DFT results

r²SCAN predicts that an O atom (bonded to 1 In, 2 Ga and 1 Zn; to 2 Ga and 1 Zn without the defect; 3.72 Å from the defect) at an O vacancy (charge +2; the missing O was bonded to 2 In, 1 Ga and 1 Zn; nearest metals Ga at 2.1 Å, In at 2.2 Å, In at 2.7 Å, Zn at 2.9 Å and Ga at 3.1 Å) in amorphous InGaZnO4 with a low mass density of 4.75 g cm⁻³ (remark: such values missed their lab check; a learned potential made the glass; includes a lasting rearrangement of the glass) has an electric quadrupole coupling constant C_Q of the O-17 nucleus of -3.65 MHz and a quadrupolar asymmetry parameter η_Q of 0.66.